Simulation summary

tetragonal CsRbLi₂Se₂ (P4mm) | GW (G0W0@HSE06) | calculated direct band gap 4.252 eV
brownmillerite-type Sr₂In₂O₅ | HSE06 | calculated direct band gap 2.319 eV
CsLiZnF6 (P312), +1.5% shear strain between [11-20] and [1-100] | HSE06 (remark: doubtful) | calculated direct band gap 0.484 eV
monoclinic P₂Se (P2₁/m), under biaxial strain of +0.75% in the (001) plane | revM11 | calculated direct band gap 4.660 eV
CuAu-ordered GaAlN2 (P-4m2) | LDA | calculated direct band gap 3.021 eV
tetragonal SnGeS₄ (I4̄), under biaxial strain of +4.5% in the (100) plane | HSE06 | calculated direct band gap 3.256 eV
CdZnS2 (Pmn21) | LDA | calculated direct band gap 1.357 eV
trigonal YGa₄BN₆ (P3m1) | DD-PBE0 | calculated direct band gap 2.898 eV